Simulation summary

We ran DFT-PBEsol on orthorhombic AgCsO [Cmcm, no. 63] and found that its hole effective mass (harmonic mean over directions) is 0.655 m0.